{"compound": "Sc3TiN4 (scandium titanium nitride)", "space_group": "Cmmm, No. 65", "system": "neutral Sc-site vacancy (site 2 of 2), 32-atom cell", "method": "r²SCAN+D3(BJ)-ATM", "average DOS within approximately ±0.4 eV of the Fermi level [states/eV per atom]": 0.094}